Computed values

Calculations on a (1 1 0) slab of MoVNb2 (space group F-43m) (6.7 Å film) with HSE06 yield an E_vac − E_F of 4.72 eV.
With r2SCAN+SOC, we obtain for a (1 0 0) slab of Sc5SbSe4 (space group Immm) (11.0 Å film) an E_vac − E_F of 3.27 eV.
With PBEsol, we obtain for a (100)-oriented film of AlIn8 (about 10 Å thick, with Ga for the outermost In) an E_vac − E_F of 3.97 eV.
Calculations on a (001)-oriented film of InAu (about 13 Å thick, with Sn for the outermost In) with LDA yield an E_vac − E_F of 4.70 eV.